{"formula": "half-Heusler TiPtSn", "xc": "HSE06 + SOC", "undoped carriers of each sign (600 K) [per cm³]": 2e+15, "undoped carriers of each sign (900 K) [per cm³]": 2.2e+17}
{"formula": "cubic Y₃Al₅O₁₂(110)/β-Mg₂V₂O₇(001) stack", "xc": "r2SCAN+rVV10", "work of separation [J/m²]": 1.23, "interface dipole [eV]": -0.26}
{"formula": "La₂CoAuC", "sg": "P4/mmm, No. 123", "xc": "r²SCAN", "field gradient Vzz (Au) [×10²¹ V/m²]": -1.11, "field gradient's asymmetry (Au)": 0.00, "quadrupole coupling size (Au) [MHz]": 14.7, "highest NQR line (Au) [MHz]": 7.33}
{"formula": "P42/nmc Nb4O5(201) on P63/mmc WSe2(0001)", "xc": "r2SCAN+rVV10", "remark": "this method failed a lab check: work of separation", "work of separation [J/m²]": 0.59}
{"formula": "YIrSn₂", "sg": "Cmcm, No. 63", "xc": "r²SCAN", "field gradient Vzz (Ir) [×10²¹ V/m²]": 12.2, "field gradient's asymmetry (Ir)": 0.58, "quadrupole coupling size (Ir) [MHz]": 242, "highest NQR line (Ir) [MHz]": 128}
{"formula": "Cr₂Ni₃Pt₄", "sg": "C2/m, No. 12", "xc": "r²SCAN", "field gradient's asymmetry (Cr)": 0.49}
{"formula": "La₃MnAl₃Ge₂", "sg": "P-62m, No. 189", "xc": "r2SCAN + SOC", "magnetic anisotropy constant [MJ/m³]": 0.0072, "magnetic anisotropy energy [meV per magnetic atom]": 0.0092}
{"formula": "LaPdSb", "sg": "P6₃/mmc, No. 194", "case": "holes", "xc": "r2SCAN + SOC", "remark": "The undoped crystal's own electrons and holes change the coefficient by 10 μV/K or more up to 10²⁰ per cm³ at 300 K, up to 10²⁰ at 600 K and up to 10²⁰ at 900 K, and the second set's often at heavier doping and lower temperature too. Those values, of which some even have their sign reversed, hang on the overlap, and on giving electrons and holes the same relaxation time", "highest power factor over relaxation time (900 K) [×10¹⁰ W/(m K² s)]": 11}